intermediate in the aqueous cleavage of the Ge-Cl bond of Ge(OH)3-Cl by HF2⁻, 3 further explicit waters, etchant at 1 mol/L, associative path; at this point: adduct | B3LYP-D4/C-PCM | distance between the central Ge and the leaving Cl: 2.394 Å | germanium–fluorine distance in the new bond: 1.837 Å | ∠(new ligand–central atom–leaving group): 179 degrees
gaseous GeCl2(NCMe), name: (acetonitrile)dichlorogermanium | ωB97X-D3(BJ) | distance between the central Ge atom and a coordinating Cl atom: 2.213 Å | Ge-N internuclear distance: 2.386 Å | bond angle ∠(Cl–Ge–Cl): 99 degrees | Cl–Ge–N interatomic angle: 88 degrees
gaseous GeCl(NH2), name: amidochlorogermanium | ωB97X-D3(BJ) | Ge-Cl internuclear distance: 2.203 Å | Ge-N internuclear distance: 1.808 Å | Cl–Ge–N interatomic angle: 96 degrees
second transition state in the aqueous cleavage of the Ge-Cl bond of Ge(OH)3-Cl by acid hydrolysis with H3O⁺, 3 further explicit waters, etchant at 1 mol/L, associative path; at this point: 2 H transfers | B3LYP-D4/C-PCM | distance between the central Ge and the leaving Cl: 2.415 Å | imaginary frequency magnitude: 542 1/cm
formation of GeCl3 and CH3Cl from GeCl4 and CH3 via gas-phase abstraction | ωB97X-D3(BJ) | distance between the Ge and Cl atoms of the reacting bond in the first reactant: 2.11 Å | MBO of the reacting Ge–Cl bond in reactant 1: 1.12 | first reactant's Hirshfeld charge on germanium: 0.42 e